Computed values

Calculations on ilmenite sodium bismuthate (R-3, No. 148) (donors: 10, acceptors: 10, bias: 0.3) with r2SCAN with spin-orbit coupling yield a calculated minimum direct gap minus fundamental gap of 0.13 eV and an electron density-of-states effective mass on the n side of 0.43 m_0. Calculations on Sr2AlSbO6 (I4/m) (donors: 5, acceptors: 5, bias: 0.3) with HSE06 with spin-orbit coupling yield a calculated minimum direct gap minus fundamental gap of 0.00 eV and an electron density-of-states effective mass on the n side of 0.34 m_0.